## lone Sc atom on a free-standing graphene sheet with a 555777-type double vacancy, at the transition state for passing through
r2SCAN+rVV10 results
remark: the spin state depends on the k-mesh
Hirshfeld moment of Sc: 0.01 μB
net spin moment: 0.03 μB